Q: What does DFT (PBEsol) give for Ba6SiGeO10 in I-42m (+0.5% biaxial strain in the (110) plane) (remark: doubtful)?
A: The harmonic average of the effective mass of holes over crystal directions is 1.136 m_0.

Q: What does HSE06@PBE give for Al₂Ga₃InSb₆ in Cm (uniaxial strain ε = -1.6% along [010])?
A: The computed energy band gap is 0.81 eV.